## In2ZnLa3 (P4/mmm)
DFT (PBEsol) results
elastic constant C33: 66.24 GPa
elastic constant C44: 39.64 GPa
Drude plasma energy (mean over directions): 3.329 eV
Drude plasma energy (in the basal plane): 3.144 eV
Drude plasma energy (along c): 3.669 eV
resistivity times mean free path, ρλ (mean over directions): 20.99 10⁻¹⁶ Ω m²

## BiCdRbF6 (P312)
DFT (PBEsol) results
elastic constant C33: 18.52 GPa
elastic constant C44: 9.79 GPa
Poisson's ratio (Hill average): 0.332
longitudinal speed of sound in a polycrystal: 2.731 km/s
transverse speed of sound in a polycrystal: 1.368 km/s
elastic Debye temperature: 166.4 K

## ZrSn2Se6 (R-3)
rVV10 results
elastic constant C33: 32.59 GPa
elastic constant C44: 6.60 GPa
Poisson's ratio (Hill average): 0.332

## CuCo3Ta2 (R-3m)
DFT (r2SCAN) results
remark: doubtful: the cells may be in different spin or electronic states, so their differences needn't come from the stated change
elastic constant C33: 446.3 GPa
elastic constant C44: 104.6 GPa